Compound  Space group  Case  Theory  Result
Ti₅Zr₂HfN₈  R3m  substitutional C impurity at the N site (site 3 of 8), with 12.5% carbon  hybrid DFT (HSE06)  density of electronic states g(E) within roughly 0.4 eV on either side of the Fermi level 0.288 states/eV per atom
Ni2Ge  P63/mmc  Zr substituting for Ni (14-fold site), 1 in 24  DFT (LDA)  density of electronic states g(E) within roughly 0.4 eV on either side of the Fermi level 0.578 states/eV per atom
NbSe2  P63/mmc  Ir substituting for Nb (site 2 of 2), 1 in 12  rVV10  density of electronic states g(E) within roughly 0.4 eV on either side of the Fermi level 0.635 states/eV per atom
Al₃Fe₆Zr₂Hf  Immm  -  DFT (PBEsol)  density of electronic states g(E) within roughly 0.4 eV on either side of the Fermi level 1.016 states/eV per atom; spin polarisation of the electronic states near the Fermi level -46.38 %; polycrystalline shear modulus in the Voigt-Reuss-Hill approximation 98.66 GPa; VRH Young's modulus 250.5 GPa; highest Gamma-point phonon wavenumber of the calculated cell 329.4 cm-1; maximum site-projected spin moment 0.506 μ_B
TiZr₂HfN₄  P4mm  substitutional Nb impurity at the Zr site (site 1 of 2), sublattice concentration 1/8  DFT (r2SCAN)  density of electronic states g(E) within roughly 0.4 eV on either side of the Fermi level 0.357 states/eV per atom
Nb₂LiO₄  Pnnm  neutral Nb vacancy, 28 atoms/cell  DFT (PBEsol)  density of electronic states g(E) within roughly 0.4 eV on either side of the Fermi level 0.343 states/eV per atom
GaAl6P3As4  P-1  neutral P-on-As antisite (next to 5 Al and 1 Ga), 28-atom cell  WC  density of electronic states g(E) within roughly 0.4 eV on either side of the Fermi level 0.362 states/eV per atom
Al₄W  Cm  -  r²SCAN+SOC  density of electronic states g(E) within roughly 0.4 eV on either side of the Fermi level 0.300 states/eV per atom